Calculated properties

r2SCAN meta-GGA gives Sr3PtN2S2 (P-4m2) a theoretical bandgap energy of 0.00 eV.